Calculated properties

melt-quenched amorphous InGaZnO4 (quench rate 270 K/ps), O atom (bonded to 1 In, 1 Ga and 2 Zn; 3.36 Å from the defect) (the higher in coupling of 2 such) at an O vacancy (charge 0; the missing O was bonded to 2 In and 1 Zn; nearest metals Zn at 1.7 Å, In at 1.9 Å, In at 2.4 Å, Zn at 2.9 Å and Zn at 3.1 Å) by HSE06 on r2SCAN geometries (remark: such values missed their lab check; a learned potential made the glass) => quadrupole coupling C_Q of ¹⁷O 5.22 MHz